When Sc3RuC4 [Immm] is calculated with PET-OMat-S (machine-learned potential), the heat of formation is -0.51 eV/atom.
We ran DFT-PBEsol on RuMoP [P-62m] and found that its heat of formation is -0.30 eV/atom.
When ordered MgS0.5Se0.5 [R3m] is calculated with DFT-PBEsol, the heat of formation is -1.30 eV/atom.
When AgGaB4C4 [P2/m] is calculated with DFT-PBE, the heat of formation is 0.19 eV/atom.
We ran DFT-r2SCAN on AlTaO4 (aluminum tantalate) [I-4m2] and found that its heat of formation is -3.17 eV/atom.
We ran vdW-DF-cx on SnGeC3 [Cm] (remark: doubtful: it includes the strain energy of another functional's geometry) and found that its heat of formation is 1.05 eV/atom.
We ran BLYP on HfNbC2 [Imma] (remark: doubtful: it includes the strain energy of another functional's geometry) and found that its heat of formation is -0.87 eV/atom.
We ran DFT-r2SCAN on Na5LiS6 [Amm2] and found that its heat of formation is -1.01 eV/atom.
We ran DFT-r2SCAN on Au2In [P6_3/mmc] and found that its heat of formation is -0.12 eV/atom.
When B1 lead sulfide is calculated with DFT-PBEsol (remark: doubtful: it includes the strain energy of another functional's geometry), the heat of formation is -0.56 eV/atom. As measured, PbS (Fm-3m) has a formation enthalpy of -100.4 kJ/mol (298 K).
When Ba2HfSnSe6 [P-3m1] is calculated with DFT-PBE (remark: doubtful: it includes the strain energy of another functional's geometry), the heat of formation is -1.26 eV/atom.
When MnGe3SSe3 [R3m] is calculated with DFT-r2SCAN (remark: doubtful: it includes the strain energy of another functional's geometry), the heat of formation is -0.32 eV/atom.
When ilmenite TiFeO3 [R-3] is calculated with DFT-PBEsol, the heat of formation is -2.30 eV/atom. When it is measured, the formation enthalpy is -2.5538 eV/atom (ilmenite, 298 K).
We ran DFT-PBEsol on Ag3Cu3SnSb [Pmm2] and found that its heat of formation is 0.07 eV/atom.
We ran DFT (LDA) on Fe3CoPdNi [P4mm] and found that its heat of formation is 0.12 eV/atom.
When AuSbTeSe [R3m] is calculated with LAK (remark: doubtful: it includes the strain energy of another functional's geometry), the heat of formation is 0.04 eV/atom.